ordered PbSe0.2Te0.8 (R-3m)
functional: DFT-LDA
remark: doubtful
harmonic average of the effective mass of holes over crystal directions: 0.076 m_0

CsCl-type PdMn, (001)-plane biaxial strain: +1.5%
functional: WC
net magnetic moment μ: 0.0 μ_B/atom